Within DFT-r2SCAN, Ba5PuN4F2 (Amm2) is found to have an electron effective mass m* of 0.56 m0. Cs2GaAlSe4 (C2) was studied in r2SCAN+rVV10, where its me* (DOS) equals 0.83 m0, its conduction band effective density of states Nc at room temperature equals 1.9e+19 cm^-3, its energy separation to the next conduction band equals 0.72 eV, its mh* equals 1.8 m0, its mdh* equals 3.1 m0 and its effective density of states at the valence band edge at room temperature equals 1.4e+20 cm^-3. NaBaPdH3 (P63/mmc) was studied in DFT-r2SCAN, where its ratio of bulk modulus to shear modulus equals 2.83, its longitudinal sound velocity equals 3.48 km s⁻¹, its speed of sound (transverse waves) equals 1.71 km s⁻¹, its vm equals 1.92 km s⁻¹, its θD equals 226 K and its κ_min equals 0.60 W/mK. tetragonal AgPtIr (P4/nmm) was studied in DFT-r2SCAN, where its dNN(Ir–Ir) equals 2.66 Å, its dNN(Ir–Pt) equals 2.76 Å and its dNN(Ag–Ag) equals 2.77 Å. Within DFT-r2SCAN, V2RuSi (Ama2) is found to have an average volume of vanadium atoms by Bader partitioning of 9.9 Å3, an average volume of ruthenium atoms by Bader partitioning of 16.6 Å3 and an average volume of silicon atoms by Bader partitioning of 14.4 Å3. monoclinic InBaKSb2 (C2/m) was studied in r2SCAN+rVV10, where its formation energy equals -0.73 eV/atom. Within DFT-r2SCAN, tetragonal BiSn5In4 (P4/mmm) is found to have a volume per atom of 27.4 Å3/atom. monoclinic Bi4Ba8O17 (Cm) was studied in DFT-r2SCAN, where its splitting of the top two valence bands equals 0.76 eV. Within r2SCAN+U shifted to the HSE06 gap, tetragonal Mn2Na2O3 (P4_32_12) is found to have a static refractive index n(0) of 1.86, a high-frequency dielectric constant ε∞ of 3.45, a real refractive index (589 nm) of 1.96, an optical anisotropy Δn in the long-wavelength limit of 0.008, a refractive-index anisotropy at 589 nm of 0.022 and a direct-transition absorption onset at α = 1 × 10⁴ cm⁻¹ of 2.35 eV. orthorhombic AlPtDy (Pnma) was studied in DFT-r2SCAN, where its formation energy equals -1.26 eV/atom. Within r2SCAN+U, Ba2MnSbO6 (I4/mmm) is found to have a Curie point of 90 K, a mean-field transition temperature TMF of 116 K, a ΘCW of 116 K, a spin-wave bandwidth of 30 meV, a spin-wave exchange stiffness D of 78 meV Å² and an Aex of 0.93 pJ/m. Within r2SCAN+rVV10, C9H23N3Si (P-1) is found to have an energy above the ground-state hull of 179 meV/atom, a cohesive energy per atom of 4.09 eV/atom and a mass density of 1.14 g cm⁻³.